## bare θ-TaN(0001), ending in Ta, ordered monolayer of the thiol C18H38S (R-SH → RS* + ½ H2, R = octadecyl)
BEEF-vdW on rev-vdW-DF2 geometries results
remark: this kind of calculation missed its lab check
surface density that minimises the energy per adsorbed molecule (3.84, 4.48 and 5.38 compared): 3.84 molecules/nm²

## Al_Mo with an adjacent S vacancy in freestanding single-layer 2H-MoS₂
HSE06 results
remark: such sites, shapes and spins missed their lab check
minimum Al–S distance for defect charge +1: 2.28 Å
Bader charge on Al (q = +1): 2.33 e
M_tot (spin only, q = 0): 1 μB
minimum Al–S distance for defect charge 0: 2.29 Å
Bader charge on Al (q = 0): 2.34 e
M_tot (spin only, q = -1): 0.0 μB

## h-BN (P63/mmc), N on B's site next to a vacancy of B, at the measured lattice, charge +1, spin 1, about C2v symmetry, nucleus: B with 3 N at 1.42 to 1.44 Å, 2.5 Å from the atom with the most spin, mean of 2 alike
HSE06 results
remark: in a test radical the isotropic part was over 25% off the all-electron value
isotropic hyperfine parameter a for ¹¹B: -1.37 MHz
axial part b of the boron-11 hyperfine tensor (where A∥ = a + 2b): -0.57 MHz

## a-InGaZnO (In:Ga:Zn = 2:1:3), O atom (bonded to 1 In, 1 Ga and 2 Zn; 3.26 Å from the defect) at an O vacancy with one H 2.6 Å away (charge -1; as H on metal; the missing O was bonded to 3 In and 1 Zn; the metals nearest to the vacant site are In at 1.8 Å, Zn at 2.3 Å, In at 2.3 Å, In at 2.6 Å and Zn at 2.8 Å)
r2SCAN results
remark: such values missed their lab check; a learned potential made the glass; it may ionize in a larger cell; metals trap two of the electrons, and in HSE06 such forms are almost never as stable as charge +1
¹⁷O quadrupolar coupling constant C_Q: 2.76 MHz
quadrupolar asymmetry: 0.79

## added oxygen atom in amorphous Ti₄₇N₃₃O₂₀, ensemble average over cells
r2SCAN results
remark: not checked against measurements; the glass itself settled at a site, which makes this unsure; a cell of the glass isn't fully settled; the settled glass's own saddles weren't calculated, which makes the barrier unsure; a most stable site has a host atom moved to another place, and a lower one may have been missed; one hop may have a higher saddle; an unconverged hop may be higher; exchange with the host's own atoms wasn't searched, and may be easier; a learned potential made the glass
ZPE correction to ED: -0.02 eV

## interstitial hydrogen in amorphous indium scandium oxide (In:Sc = 5:1)
HSE06 results
remark: a learned potential made the glass; probably too shallow; leaves out levels buried in the valence band
site-to-site spread (SD) of the occupied H Kohn-Sham eigenvalue, charge state -1: 0.22 eV

## O vacancy near the interface of amorphous Al₂O₃ on single-layer MoS₂, within a-Al₂O₃, 2.6 Å beyond interface 2, first shell of 3 Al
HSE06+D3(BJ) results
remark: one site in one model; this method missed its lab check
ε(+1/0) − E_VBM (monolayer MoS₂): 2.05 eV
ε(+1/0) below the CBM of monolayer MoS₂: 0.07 eV
+1/0 trap level above the valence band edge of amorphous Al₂O₃: 3.06 eV
conduction band minimum of amorphous Al₂O₃ minus the (+1/0) charge transition level: 2.37 eV

## a single P adatom on Mo(211)
transition-state theory on r²SCAN+rVV10 results
remark: this method missed its lab check on barriers; the slab's magnetism may be an artefact
hopping rate per path in the second easiest direction at 25 °C: 6.2e-11 s⁻¹
hopping rate per path in the second easiest direction at 100 °C: 2.3e-06 s⁻¹
hopping rate per path in the second easiest direction at 250 °C: 0.38 s⁻¹
hopping rate per path in the second easiest direction at 400 °C: 290 s⁻¹

## baddeleyite-type HfO₂, Sc–Sc complex (Sc_{Hf}–Sc_{Hf}), charge 0, atom: O with 1 O at 1.49 Å, 2 Hf at 2.20 Å and 1 Sc at 2.26 Å, 2.3 Å from the defect
r²SCAN ΔSCF results
remark: such values missed their lab check; less sure, as charge may have moved towards the hole
O 1s BE shift referenced to the same crystallographic site in the pristine host: 2.81 eV
O 1s core-level binding energy shift relative to the average over O sites in the perfect crystal: 2.56 eV
final-state contribution to the O 1s core-level shift relative to the same site in the perfect crystal: 0.04 eV

## Si–N bond-breaking reaction of the SiCN model cluster Si(CH₃)(NH₂)₂-NHSiH₃ with HF and H₃PO₄ in water, associative mechanism, 3 additional explicit waters, preformed etchant complex at 1 mol/L
ωB97M-V/SMD//B3LYP-D4 results
remark: this method missed its lab check
relative Gibbs energy of TS4 (Si-N bond breaking, 25 °C, separated reactants set to zero): -71.0 kJ mol⁻¹
free energy of the product complex with respect to the isolated reactants at 25 °C: -118.2 kJ mol⁻¹

## InGaZnO₄ (P2/m), W–Zn complex (W_{In}–Zn_{Ga}), cation-ordered structure, In site coordinated by 6 O, average distance 2.19 Å, total magnetic moment 1 μB for q = +1 and 2 μB for q = 0, metastable configuration for q = +1
HISS results
remark: this method missed its lab check
charge-state transition level (1+/0) referenced to the VBM: 3.31 eV
charge-state transition level (1+/0) under the CBM: 0.73 eV

## gas-phase abstraction Cu(hfac)(cod) + H → Cu(cyclo[CH2CH2CHCHCH2CHCHCH])(hfac) + H2, cod: 1,5-cyclooctadiene, hfac: hexafluoroacetylacetonate
r²SCAN-D4//ωB97X-D3(BJ) results
remark: the same calculation in ωB97M-V missed its lab check on transition metals' reaction enthalpies
molar reaction enthalpy ΔrH at T = 298 K: -91.1 kJ mol⁻¹

## an interstitial N2 molecule in amorphous In-Ga-Zn oxide (In:Ga:Zn = 2:1:2), at a site beside a void where it rests at charge 0 as an N2 molecule, with N bonded to no metal, and N bonded to no metal, Fermi level at the conduction band minimum, against N2 gas
HISS results
remark: a learned potential made the glass; not checked against measurements; without dispersion; one site in one model; includes a lasting rearrangement of the glass
ΔEf (charge 0): 1.74 eV

## vitreous La₂O₃, reaction La-O + NH3 → La-NH2 + H-O of one molecule with one La-O bond, site: one bond selected for low TS energy, length: 2.55 Å, attacked La neighbours: 6 O, leaving O neighbours: 4 La, angles to the bond at O: 89°, 94°, 122°
PBE0-D3(BJ) on r²SCAN+rVV10 geometries results
remark: a learned potential made the glass; the attacked bond doesn't fully break
computed band gap Eg at Γ for the transition structure: 5.64 eV
computed cell bandgap at the Γ point after the reaction: 5.64 eV

## alpha-quartz SiO₂ (P3₂21), C–Li complex (C_{O}–Liᵢ), charge 0, spin 1/2, about C1 symmetry, nucleus: O with 2 Si at 1.60 Å, 2.79 Å from the atom with the most spin
DD-PBE0 on HSE06 geometries results
¹⁷O isotropic hyperfine coupling constant: -3.86 MHz
axial component of the ¹⁷O hyperfine tensor, (A∥ − A_iso)/2: -2.83 MHz
¹⁷O nuclear quadrupole coupling e²Qq/h: -5.83 MHz
spin density integrated over the atom's Voronoi cell: 0.015 electrons

## O solute atom at a CSL interface of Cu(111) and Mo(110), 1 solute per 1.11 nm², 10:8 surface unit cell match, twist angle 5.3°, Mo strain 0.3% and -1.7%
PBEsol results
remark: the same calculation in r2SCAN missed its lab check; an idealized interface, with no sites tried inside the Mo; the conductor would break within itself first
Rice-Wang change in work of separation per solute atom, solute on the Mo fracture surface (negative if embrittling): -2.80 eV